Task: estimate the LDA result for Hg4SrZn3O8 (R-3m) (remark: doubtful: it includes the strain energy of another functional's geometry).
Answer: alloy formation enthalpy from the R-3m parent compounds HgZnO2 and HgSrO2 54.11 meV atom⁻¹

Task: estimate the r2SCAN result for Hg4Sr3ZnO8 (R-3m).
Answer: alloy formation enthalpy from the R-3m parent compounds HgZnO2 and HgSrO2 61.06 meV atom⁻¹